amorphous boron-nitrogen (56 at.% B and 44 at.% N, 2.359 g/cm3) by r2SCAN+rVV10 (remark: a learned potential made the glass) => elastic modulus (E) 241.243 GPa, average atomic coordination 3.280, bond length (mean) 1.512 Å, E_form -0.758 eV/atom, pressure P 0.008 GPa
amorphous SiN₀.₅₆₂ (2.630 g/cm3) by r2SCAN+rVV10 (remark: a learned potential made the glass) => elastic modulus (E) 170.484 GPa, average atomic coordination 3.627, bond length (mean) 2.001 Å, E_form -0.519 eV/atom, pressure P -1.645 GPa
amorphous SiC₆.₆₉₂ (2.571 g/cm3) by r2SCAN+rVV10 (remark: a learned potential made the glass) => elastic modulus (E) 325.212 GPa, average atomic coordination 3.433, bond length (mean) 1.601 Å, E_form 0.549 eV/atom, pressure P 0.905 GPa
amorphous Si67C25O8 at 2.517 g/cm³ by r2SCAN+rVV10 (remark: a learned potential made the glass) => elastic modulus (E) 161.836 GPa, bond length (mean) 2.080 Å, E_form -0.093 eV/atom, pressure P -3.821 GPa
amorphous Si:H (89 at.% Si and 11 at.% H, 2.354 g/cm3) by r2SCAN+rVV10 (remark: a learned potential made the glass) => elastic modulus (E) 109.437 GPa, bond length (mean) 2.338 Å, E_form 0.266 eV/atom, pressure P 3.296 GPa
amorphous SiN₀.₁₄₉ (2.263 g/cm3) by r2SCAN+rVV10 (remark: a learned potential made the glass) => elastic modulus (E) 118.004 GPa, bond length (mean) 2.259 Å, E_form 0.032 eV/atom, pressure P -3.084 GPa
amorphous C68Si23H9 at 2.766 g/cm³ by r2SCAN+rVV10 (remark: a learned potential made the glass) => elastic modulus (E) 276.235 GPa, average atomic coordination 3.637, bond length (mean) 1.722 Å, E_form 0.482 eV/atom, pressure P 8.744 GPa
amorphous SiN₀.₇₂₄ (2.467 g/cm3) by r2SCAN+rVV10 (remark: a learned potential made the glass) => elastic modulus (E) 166.815 GPa, average atomic coordination 3.523, bond length (mean) 1.939 Å, E_form -0.645 eV/atom, pressure P -4.711 GPa
amorphous C66H34 at 2.547 g/cm³ by r2SCAN+rVV10 (remark: a learned potential made the glass) => elastic modulus (E) 413.509 GPa, average atomic coordination 3.661, bond length (mean) 1.497 Å, E_form 0.316 eV/atom, pressure P 22.742 GPa
amorphous Si74N26 at 2.509 g/cm³ by r2SCAN+rVV10 (remark: a learned potential made the glass) => elastic modulus (E) 142.464 GPa, average atomic coordination 3.723, bond length (mean) 2.113 Å, E_form -0.277 eV/atom, pressure P -1.269 GPa
amorphous SiB₁.₂₁₄C₁.₃₅₇ (2.035 g/cm3) by r2SCAN+rVV10 (remark: a learned potential made the glass) => elastic modulus (E) 155.976 GPa, bond length (mean) 1.825 Å, E_form 0.362 eV/atom, pressure P -5.904 GPa
amorphous SiN:H (49 at.% Si, 22 at.% N and 29 at.% H, 2.211 g/cm3) by r2SCAN+rVV10 (remark: a learned potential made the glass) => elastic modulus (E) 94.559 GPa, bond length (mean) 2.020 Å, E_form -0.299 eV/atom, pressure P 1.444 GPa
amorphous SiB₀.₁₆₃ (2.199 g/cm3) by r2SCAN+rVV10 (remark: a learned potential made the glass) => elastic modulus (E) 113.413 GPa, bond length (mean) 2.284 Å, E_form 0.314 eV/atom, pressure P -3.035 GPa
amorphous SiN:H (80 at.% Si, 11 at.% N and 9 at.% H, 2.501 g/cm3) by r2SCAN+rVV10 (remark: a learned potential made the glass) => elastic modulus (E) 121.365 GPa, average atomic coordination 3.896, bond length (mean) 2.233 Å, E_form 0.080 eV/atom, pressure P 3.227 GPa
amorphous SiC₁.₇₀₃ (2.143 g/cm3) by r2SCAN+rVV10 (remark: a learned potential made the glass) => elastic modulus (E) 156.929 GPa, average atomic coordination 3.473, bond length (mean) 1.827 Å, E_form 0.519 eV/atom, pressure P -4.782 GPa
amorphous B:H (68 at.% B and 32 at.% H, 1.469 g/cm3) by r2SCAN+rVV10 (remark: a learned potential made the glass) => elastic modulus (E) 80.682 GPa, average atomic coordination 6.046, bond length (mean) 1.786 Å, E_form 0.080 eV/atom, pressure P -0.450 GPa